Simulation summary

[PW91] MnSb2FeO6 (R3) (remark: doubtful: it includes the strain energy of another functional's geometry): heat of formation = -1.33 eV atom⁻¹
[PBEsol] lanthanum hafnate (Cmc2₁): heat of formation = -3.64 eV atom⁻¹
[PBE] NaAuO (Cmme): heat of formation = -0.74 eV atom⁻¹
[PBE+U] K₂Fe₂Ta₄O₁₃ (C2/m): heat of formation = -2.89 eV atom⁻¹